PBE0-D3(BJ)//ωB97X-D3(BJ) gives gaseous Co(MeCp)(C4H6)⁻ (doublet, rearranged, anion of: (butadiene)(methylcyclopentadienyl)cobalt) (remark: a ground state's spin is unsure) an electronic energy of the quartet relative to the doublet of 0.12 eV.